At the r2SCAN meta-GGA level, AgGaS2 (space group Pna21) (at 300 K) shows a frequency below which heat is carried in 100 nm grains (50%) of 34 cm-1 and a frequency below which heat is carried in 100 nm grains (90%) of 151 cm-1.

According to r2SCAN meta-GGA, Y4ZnS3 (space group I4/mmm) has a resistivity at 300 K (a) of 39 μΩ cm and a resistivity at 300 K (c) of 31 μΩ cm.